DFT results

PBEsol + a Boltzmann-Landauer line model predicts that a polycrystalline CsCl-type RhAl interconnect line with no liner (trench twice as deep as wide, 295 K, diffuse (p = 0) walls, grain length equal to conductor width) (remark: not checked against measurements; some of the line model's inputs missed their lab checks; the grain boundaries' resistance may not be converged) has a resistance per length, 8 nm wide trench of 5540 Ω/μm, a resistance per length, 10 nm wide trench of 2890 Ω/μm, a resistance per length, 15 nm wide trench of 893 Ω/μm, a resistance per length, 20 nm wide trench of 392 Ω/μm and a resistance per length, 50 nm wide trench of 30.4 Ω/μm.

RPBE gives Cl substituting for Ru at the Σ5 (210)[001] symmetric tilt grain boundary in RuAl with the CsCl structure (Γ = 1/1.19 atoms/nm²) (remark: not checked against measurements) a lowest segregation energy, referenced to a substitutional site in bulk RuAl (negative values favour segregation) of -1.21 eV.

rev-vdW-DF2//r2SCAN+rVV10 gives CH₂F₂ adsorbed on the clean anatase TiO₂(101) surface (adsorbed without dissociation, 0.86/nm²) (remark: not checked against measurements) an E_slab+ads − E_slab − E_ads,free of -0.44 eV.

r2SCAN+rVV10//rev-vdW-DF2 predicts that CHCC(C)CC adsorbed on Ru(10-11) (remark: the same calculation in rev-vdW-DF2 missed its lab check) has a formation energy with CH₄(g) and H₂(g) as reference states of 7.94 eV.

B2GP-PLYP-D3(BJ)//ωB97X-D3(BJ) gives the gas-phase ion-pair formation e⁻ + GeCl(OH) → Ge(OH)⁺ + Cl⁻ + e⁻ (remark: not checked against measurements) a reaction threshold energy from thermochemistry at 0 K of 7.57 eV.

B2GP-PLYP-D3(BJ)//ωB97X-D3(BJ) predicts that the gas-phase EI fragmentation IrOBr + e⁻ → [IrBr]⁺ + O + 2e⁻ (remark: not checked against measurements) has a reaction threshold energy from thermochemistry at 0 K of 14.32 eV.

r2SCAN+rVV10 gives the (314̄0) 180° domain wall in wurtzite GaN (IDB* model, kink interval 3½ cells, step mechanism: kink motion) (remark: not checked against measurements; small changes of the gap are unreliable) a calculated band gap (of a single domain, on the supercell's k-mesh) of 2.37 eV, a calculated band gap (with the walls, on the supercell's k-mesh) of 2.38 eV, a valence band maximum referenced to the monodomain VBM of 0.02 eV and an E_c − E_c(single domain) of 0.03 eV.

r2SCAN+rVV10 gives missing O atom near the interface of a Si₄O₅N₂ film on Si(001) (4.7 Å into the amorphous Si4O5N2 from interface 1, total charge 0, reaction: among the atoms of Si-Si + H2O, a step that breaks O-H and forms Si-H) (remark: one path at one site in one model; a more direct path may be much lower; may include a change elsewhere in the stack; not checked against measurements) a forward barrier height of 0.19 eV and a backward barrier of 3.48 eV.

ωB97M-V//ωB97X-D3(BJ) gives the gas-phase dissociation nPr⁻ → C2H5⁻ + CH2 (parent molecule: propyl radical) (remark: not checked against measurements; the ion is at best metastable) a dissociation energy (T = 0 K) of 4.37 eV.

LAK on r2SCAN geometries gives an O atom (bonded to 1 In and 3 Ga; 3.95 Å from the defect) at interstitial H (charge -1; as a hydroxyl; nearest metals Ga at 2.5 Å, In at 2.6 Å, Ga at 2.7 Å, In at 2.7 Å and In at 3.5 Å) in a-In-Ga-O (cation ratio In:Ga = 1:2) (remark: such values missed their lab check; a learned potential made the glass; metals trap two of the electrons, and in HSE06 such forms are almost never as stable as charge +1; includes a lasting rearrangement of the glass; the sign means little, as η is near 1) a C_Q(¹⁷O) of 1.55 MHz.

r2SCAN+rVV10 in VASP predicts that CoCp2 adsorbed on Si(100)-(2×1), with one OH and one H on each dimer, and every OH on the same side of the row (adsorbed without dissociation, 0.85/nm²) (remark: not checked against measurements; the gap nearly closes, so it's sensitive to the cell and method) has an E_slab+ads − E_slab − E_ads,free of -0.66 eV.

r2SCAN+rVV10 gives the etch step F2(g) → F (on a further Si) + F (on the site's own Si), with the surface's Ge-Si (the named bond) parted (the first reaction of F2 near the Si-Ge back bond of (*Ge)2(*GeH)SiH) on Si₀.₅Ge₀.₅(100)(2×1) with two H per dimer (one on each atom) (at a site with one Ge that starts bonded to Si at 2.39, Si at 2.40, Si at 2.44 and Ge at 2.45 Å, 1.22 nm² cell) (remark: its k-points omit Γ, so the gap may be too wide; one random arrangement of the alloy) a vacuum-referenced highest occupied eigenvalue of the slab prior to the step of -5.06 eV and an energy of the lowest unoccupied state of the initial slab, referenced to vacuum of -3.38 eV.